Computed values

[HSE06] α-alumina (space group R-3c, rhombohedral), C interstitial (Cᵢ), charge +1, spin 1/2, about C1 symmetry, nucleus: Al with 5 O at 1.80 to 2.06 Å and 1 C at 1.86 Å, 1.86 Å from the atom with the most spin (remark: this charge is never the stable one; the isotropic part lacks core polarization): isotropic ²⁷Al HFCC = -23.2 MHz, ²⁷Al anisotropic hyperfine constant b (A∥ = a + 2b) = 2.93 MHz
[PBEsol on HSE06 geometries] wurtzite aluminum nitride, Al vacancy (V_Al), charge -2, spin 1/2, about Cs symmetry, nucleus: Al with 4 N at 1.80 to 1.93 Å, 3.76 Å from the atom with the most spin, mean of 4 alike (remark: the isotropic part lacks core polarization): isotropic ²⁷Al HFCC = -3.72 MHz, ²⁷Al anisotropic hyperfine constant b (A∥ = a + 2b) = 0.23 MHz